DFT results

AuGdSTe (space group R-3m) was studied in MS-B86bl, where its density of states within about 0.2 eV of the Fermi energy equals 0.162 states/eV per atom, its spin polarisation near the Fermi level equals -86.75 % and its maximum atom-resolved spin moment equals 6.832 Bohr magnetons.